Simulation summary

[G0W0 from r2SCAN (with r2SCAN's spin-orbit coupling added)] orthorhombic magnesium zinc sulfide MgZn2S3 [#36]: calculated least direct gap by G0W0 with spin-orbit coupling = 4.32 eV, calculated excess of the least direct gap over the band gap by G0W0 with spin-orbit coupling = 0.00 eV
[HSE06 with spin-orbit coupling where it matters, averaged at 300 K, over all directions] tetragonal mercury cadmium zinc sulfide Hg2CdZnS4 [#121]: mean hole mass in HSE06 = 0.76 mₑ
[r2SCAN] monoclinic rubidium bismuth selenide Rb2Bi4Se7 [#11]: magnetic moment = 0.0 μB per atom
[r2SCAN+rVV10] tetragonal bismuth copper oxide Bi2CuO4 [#130], neutral O vacancy, O-rich growth conditions: formation energy = 3.4 eV
[r2SCAN+rVV10] rhombohedral potassium dysprosium sulfide KDyS2 [#166]: density = 4.35 g/cm³, energy above competing phases = -203 meV/atom
[r2SCAN+rVV10] AgCuZnSnTe4 [I-4], (114) surface (remark: may be polar): surface energy = 0.5 J/m²
[r2SCAN+rVV10] (101) chalcopyrite BeSnP2 surface: surface energy = 1.1 J/m²
[r2SCAN] orthorhombic zirconium indium sulfide Zr3InS [#63]: formation energy = -1.0 eV per atom
[PBEsol] Mo3Zn3N [Fd-3m], interstitial O: binding energy of one added O atom = 0.42 eV, volume that one added O atom takes up = 8.7 Å³, change of the cell's net moment with one O atom added = 0.00 μB
[r2SCAN] pyrochlore Sc2Si2O7 [#227]: formation energy = -3.4 eV per atom
[r2SCAN] tetragonal Hg2SnSiP4 [#82], Mg interstitial defect (remark: with one Hg atom pushed out of its site): volume that one added Mg atom takes up = 40.0 Å³
[r2SCAN] orthorhombic Ba3Pb2(BO3)3Br [#20]: volume = 17 Å³ per atom
[r2SCAN] tetragonal intermetallic MgAuZn2 [#139]: magnetic moment = 0.0 μB per atom
[r2SCAN] (101) orthorhombic intermetallic ScPd2Sn2 surface [#59]: work function = 4.4 eV
[DD-r2SCANH with spin-orbit coupling] orthorhombic ZnGeN2: excess of the least direct gap over the band gap by DD-r2SCANH = 0.00 eV
[r2SCAN+rVV10] tetragonal mercury cadmium telluride HgCdTe2 [#115]: density = 6.80 g/cm³, energy above competing phases = 5 meV/atom, cohesive energy = 2.10 eV/atom
[G0W0 from r2SCAN (with r2SCAN's spin-orbit coupling added)] tetragonal silver gallium telluride AgGaTe2 [#122]: calculated excess of the least direct gap over the band gap by G0W0 with spin-orbit coupling = 0.00 eV
[rev-vdW-DF2] 1T-NiTe2: formation energy = -0.2 eV per atom; vs measured: formation enthalpy -21 kcal/mol (298 K)
[r2SCAN+rVV10] Cd5Te4S [I-4]: calculated least direct gap = 1.16 eV
[r2SCAN] tetragonal silver indium tin selenide AgInSnSe4 [#82], neutral In vacancy, In-rich growth conditions: formation energy = 3.6 eV
[r2SCAN] Nb3Mo3SnSi [R3]: calculated band gap = 0.0 eV
[r2SCAN] Y2PtS [Cmcm], neutral Pt vacancy: change of the net moment by a vacancy = 0.56 μB
[r2SCAN] BaLaGaO4 [P212121]: bulk modulus = 107 GPa
[r2SCANh] tetragonal Mg8Hg7CdSi16As32 [#82]: magnetic moment = 0.0 μB per atom